Calculated properties

Within r2SCAN meta-GGA, YMgZnIn (F-43m) is found to have a perceptual lightness L* of 82, a color coordinate a* of -2, a CIELAB yellow-blue coordinate b* of -3 and a CIELAB chroma of 4. Within r2SCAN meta-GGA, YSc₂Ag (Immm, orthorhombic) is found to have a perceptual lightness L* of 77, a color coordinate a* of -2, a CIELAB yellow-blue coordinate b* of 5 and a CIELAB chroma of 5. NbVMoRu (P4mm, tetragonal) was studied in r2SCAN meta-GGA, where its perceptual lightness L* equals 83, its color coordinate a* equals 0.00, its CIELAB yellow-blue coordinate b* equals 3 and its CIELAB chroma equals 3. Within r2SCAN meta-GGA, Rb₃Li₂GaF₉ (P3̄m1, trigonal) is found to have a perceptual lightness L* of 16, a color coordinate a* of -1, a CIELAB yellow-blue coordinate b* of -5 and a CIELAB chroma of 5. Sn₃P₂Se₆ (P3̄, trigonal) was studied in r2SCAN+rVV10, where its perceptual lightness L* equals 69, its color coordinate a* equals 0.00, its CIELAB yellow-blue coordinate b* equals -2 and its CIELAB chroma equals 2. Mg₂Ni₃Sn₃ (P6₃/mcm, hexagonal) was studied in r2SCAN meta-GGA, where its perceptual lightness L* equals 83, its color coordinate a* equals 1, its CIELAB yellow-blue coordinate b* equals 6 and its CIELAB chroma equals 6. Within r2SCAN+rVV10, Th₂IrI₂ (C2/m, monoclinic) is found to have a perceptual lightness L* of 58, a color coordinate a* of 3, a CIELAB yellow-blue coordinate b* of -7 and a CIELAB chroma of 8. Within r2SCAN meta-GGA, TiNbZn (P4/nmm, tetragonal) is found to have a perceptual lightness L* of 81, a color coordinate a* of 6, a CIELAB yellow-blue coordinate b* of 2 and a CIELAB chroma of 6. Within r2SCAN meta-GGA, Cu₅In (Cmmm, orthorhombic) is found to have a perceptual lightness L* of 84, a color coordinate a* of 13, a CIELAB yellow-blue coordinate b* of 16 and a CIELAB chroma of 21. ZrPdAuZn (F-43m) was studied in r2SCAN meta-GGA, where its perceptual lightness L* equals 70, its color coordinate a* equals -1, its CIELAB yellow-blue coordinate b* equals 7 and its CIELAB chroma equals 7. Sr2InAl7 (P-4m2) was studied in r2SCAN meta-GGA, where its perceptual lightness L* equals 82, its color coordinate a* equals 1, its CIELAB yellow-blue coordinate b* equals -4 and its CIELAB chroma equals 5. Hf₂Al₃C₄ (P6₃/mmc, hexagonal) was studied in r2SCAN meta-GGA, where its perceptual lightness L* equals 65, its color coordinate a* equals 1, its CIELAB yellow-blue coordinate b* equals -2 and its CIELAB chroma equals 2. LaNbRu (P4/nmm, tetragonal) was studied in r2SCAN meta-GGA, where its perceptual lightness L* equals 78, its color coordinate a* equals 0.00, its CIELAB yellow-blue coordinate b* equals 1 and its CIELAB chroma equals 1. Within r2SCAN meta-GGA, ZrVPt₆ (P4/mmm, tetragonal) is found to have a perceptual lightness L* of 82, a color coordinate a* of 1, a CIELAB yellow-blue coordinate b* of -1 and a CIELAB chroma of 1. Pd₅SnP (P4/mmm, tetragonal) was studied in r2SCAN meta-GGA, where its perceptual lightness L* equals 82, its color coordinate a* equals -1, its CIELAB yellow-blue coordinate b* equals 5 and its CIELAB chroma equals 5. BaCu₅AgP₂ (P4/mmm, tetragonal) was studied in r2SCAN meta-GGA, where its perceptual lightness L* equals 73, its color coordinate a* equals -3, its CIELAB yellow-blue coordinate b* equals 9 and its CIELAB chroma equals 10. Hf₃GeCN (P3̄m1, trigonal) was studied in r2SCAN meta-GGA, where its perceptual lightness L* equals 81, its color coordinate a* equals -3, its CIELAB yellow-blue coordinate b* equals 5 and its CIELAB chroma equals 6. YNb2N4 (Cmcm) was studied in r2SCAN meta-GGA, where its perceptual lightness L* equals 66, its color coordinate a* equals -3, its CIELAB yellow-blue coordinate b* equals 1 and its CIELAB chroma equals 3. Within r2SCAN meta-GGA, La₃Ga₃Al₈ (Immm, orthorhombic) is found to have a perceptual lightness L* of 84, a color coordinate a* of 1, a CIELAB yellow-blue coordinate b* of 0.00 and a CIELAB chroma of 1. Within r2SCAN meta-GGA, Gd₃GaN (Pm3̄m, cubic) is found to have a perceptual lightness L* of 78, a color coordinate a* of -6, a CIELAB yellow-blue coordinate b* of 5 and a CIELAB chroma of 8. Zr₃Mn₂Cu (P4/mmm, tetragonal) was studied in r2SCAN meta-GGA, where its perceptual lightness L* equals 76, its color coordinate a* equals 0.00, its CIELAB yellow-blue coordinate b* equals 7 and its CIELAB chroma equals 7. Within r2SCAN meta-GGA, YGa₂Bi (P4/mmm, tetragonal) is found to have a perceptual lightness L* of 88, a color coordinate a* of 0.00, a CIELAB yellow-blue coordinate b* of 3 and a CIELAB chroma of 3. Within r2SCAN meta-GGA, ScTi₅C₆ (C2/m, monoclinic) is found to have a perceptual lightness L* of 72, a color coordinate a* of 3, a CIELAB yellow-blue coordinate b* of 3 and a CIELAB chroma of 4. Ba₂MgZnSb₄ (I4̄m2, tetragonal) was studied in r2SCAN+rVV10, where its perceptual lightness L* equals 60, its color coordinate a* equals -2, its CIELAB yellow-blue coordinate b* equals -12 and its CIELAB chroma equals 12.